Crystal	Space group	Case	Functional	Remark	Result
Cu2CdSiSe2S2	C2	sulfur monovacancy, in the growth that favours it most	r²SCAN with HSE06 band edges	-	E_form at the VBM (q = +2) 1.29 eV; E_form at the VBM (q = +1) 2.04 eV; E_form at the VBM (q = 0) 1.72 eV; E_form at the VBM (q = -1) 3.47 eV; E_form at the VBM (q = -2) 5.40 eV
Ge7Si25	P1	Ge and Si on each other's sites, charge: 0	DFT (r2SCAN)	-	energy cost of swapping two nearby atoms -0.01 eV
Sr3SnAs4	Pnma	Si on As's site, site 8d at 0.13 0.53 0.96, in the growth that favours it most	r²SCAN+rVV10 with HSE06 band edges	-	energy of defect formation with the Fermi level at the gap centre 1.48 eV
α-CuInSe2	-	antisite indium on the copper sublattice, in the growth that favours it most	r²SCAN with HSE06 band edges	further charges may be stable	energy of defect formation with the Fermi level at the gap centre 0.26 eV